Calculated properties

Within r²SCAN+rVV10, a free-standing β-Ga2O3 (100) slab (C2/m phase) with 6 cation layers (indexed on a 12.2 × 3.0 × 5.8 Å cell, 2×1 cell, bare, doped with 2 N for O and 1 O vacancy per 35 Å² cell, dopants in the middle layers) (remark: not checked against measurements) is found to have a dopant solution energy referenced to NH3 (taken up) and H2O (released) of 2.400 eV per N and a size of the change in the vacuum-level discontinuity caused by doping of 1.26 eV.